Computed values

Task: estimate the r2SCAN result for Cs2LiPO4 (space group Cmc21).
Answer: max. polar LO freq. 1065 cm^-1

Task: estimate the r2SCAN result for LaTiNbO6 (space group C2).
Answer: elastic tensor component C46 -8.1 GPa